Calculated properties

sapphire (alumina), C_O-Si_Al complex, charge 0, spin 1/2, about C1 symmetry, nucleus: O with 3 Al at 1.88 to 1.98 Å and 1 Si at 1.92 Å, 2.66 Å from the atom with the most spin / DFT-HSE06 / ¹⁷O A_iso: -10.7 MHz / ¹⁷O dipolar hyperfine coupling T (A∥ = a_iso + 2T): -3.97 MHz / quadrupolar coupling constant χ of oxygen-17: 3.06 MHz / asymmetry parameter η: 0.48 / site spin magnetisation (Voronoi-cell integration): 0.024 electrons / Ns↑ − Ns↓ in the atom's PAW sphere: 0.001 electrons
monoclinic hafnium oxide (space group P2_1/c, no. 14), F_O-Si_Hf complex, charge 0, spin 1/2, on the O site with 3 Hf at a mean 2.08 Å, about C1 symmetry, nucleus: O with 1 Si at 1.72 Å and 3 Hf at 2.19 to 2.37 Å, 1.72 Å from the atom with the most spin / PBEsol on HSE06 geometries / ¹⁷O A_iso: -44.6 MHz / ¹⁷O dipolar hyperfine coupling T (A∥ = a_iso + 2T): -5.71 MHz / quadrupolar coupling constant χ of oxygen-17: -2.84 MHz / site spin magnetisation (Voronoi-cell integration): 0.041 electrons
monoclinic zirconia (space group P2_1/c, no. 14), Sc_Zr center, charge 0, spin 1/2, about C1 symmetry, nucleus: O with 2 Zr at 2.02 to 2.13 Å and 1 Sc at 2.06 Å, 2.79 Å from the atom with the most spin / r²SCAN on HSE06 geometries (remark: a lower, rearranged state exists; in a test radical the isotropic part was over 25% off the all-electron value) / ¹⁷O A_iso: -7.57 MHz / ¹⁷O dipolar hyperfine coupling T (A∥ = a_iso + 2T): -7.32 MHz
HZO (space group Pc, no. 7), W_Hf-V_O complex, polar orthorhombic phase, Hf and Zr in alternate (001) planes, charge +1, spin 1/2, on the O site with 2 Hf and 2 Zr at a mean 2.19 Å, about C1 symmetry, nucleus: O with 1 W at 1.94 Å, 1 Hf at 2.19 Å and 1 Zr at 2.21 Å, 1.94 Å from the atom with the most spin / DFT-HSE06 / ¹⁷O A_iso: -0.16 MHz / ¹⁷O dipolar hyperfine coupling T (A∥ = a_iso + 2T): -7.44 MHz / quadrupolar coupling constant χ of oxygen-17: 3.07 MHz / asymmetry parameter η: 0.38 / site spin magnetisation (Voronoi-cell integration): 0.052 electrons / local p-channel spin population (PAW-sphere projection): 0.017 electrons